{"compound": "non-crystalline In-Zn oxide of metal composition In:Zn = 2:1", "system": "In atom (with a share of the trapped electrons; neighbours O at 2.14, 2.15, 2.18 and 2.39 Å; nearest metal In at 2.98 Å; 2.41 Å from the defect) at interstitial H (charge -1; as a hydroxyl; nearest metals In at 2.4 Å, In at 2.5 Å, Zn at 2.6 Å, In at 2.7 Å and In at 2.8 Å)", "method": "HSE06 ΔSCF on r2SCAN geometries", "remark": "not checked against measurements; a learned potential made the glass; it may ionize in a larger cell; metals trap two of the electrons, and in HSE06 such forms are almost never as stable as charge +1; includes a lasting rearrangement of the glass; without the cell's charged background, about 0.2 eV higher per unit of positive charge", "In 3d core-level binding energy shift relative to the In average in the defect-free film [eV]": -0.31}
{"compound": "non-crystalline In-Ga oxide of metal composition In:Ga = 3:1", "system": "In atom (with a share of the trapped electrons; neighbours O at 2.10, 2.16, 2.17, 2.23 and 2.36 Å; nearest metal In at 3.21 Å; 2.29 Å from the defect) at an O vacancy (charge 0; the missing O was bonded to 4 In; nearest metals In at 1.7 Å, In at 2.3 Å, In at 2.6 Å, In at 2.7 Å and Ga at 2.9 Å)", "method": "LAK ΔSCF on r2SCAN geometries", "remark": "not checked against measurements; a learned potential made the glass; it may ionize in a larger cell", "In 3d core-level binding energy shift relative to the In average in the defect-free film [eV]": -0.31}
{"compound": "zinc-blende InP", "space_group": "F-43m", "system": "ruthenium substitutional on indium (Ru_{In}), charge +1, atom: In with 4 P at 2.55 to 2.63 Å, 4.1 Å from the defect", "method": "PBEsol ΔSCF on r2SCAN geometries", "remark": "such values missed their lab check, which had only other elements; one k-point can split like atoms by about 0.3 eV", "In 3d core-level binding energy shift from the defect-free crystal [eV]": 0.14}
{"compound": "amorphous In-Ga-Zn oxide (In:Ga:Zn = 4:1:1)", "system": "In atom (neighbours O at 2.07, 2.13, 2.17, 2.18, 2.33 and 2.45 Å; nearest metal Ga at 3.00 Å; 3.94 Å from the defect) at interstitial H (charge +1; as a hydroxyl; nearest metals Ga at 2.3 Å, Ga at 2.6 Å, In at 2.7 Å, Zn at 3.2 Å and In at 3.2 Å)", "method": "LAK ΔSCF on r2SCAN geometries", "remark": "not checked against measurements; a learned potential made the glass; without the cell's charged background, about 0.2 eV higher per unit of positive charge", "In 3d core-level binding energy shift relative to the In average in the defect-free film [eV]": 0.30}
{"compound": "amorphous In-Ga oxide (In:Ga = 2:1)", "system": "In atom (neighbours O at 2.07, 2.11, 2.15, 2.15 and 2.16 Å; nearest metal Ga at 3.03 Å; 2.21 Å from the defect) at an O vacancy (charge +2; the missing O was bonded to 4 In; nearest metals In at 2.2 Å, In at 2.4 Å, In at 2.6 Å, In at 2.7 Å and In at 3.5 Å)", "method": "LAK ΔSCF on r2SCAN geometries", "remark": "not checked against measurements; a learned potential made the glass; without the cell's charged background, about 0.2 eV higher per unit of positive charge", "In 3d core-level binding energy shift relative to the In average in the defect-free film [eV]": 0.15}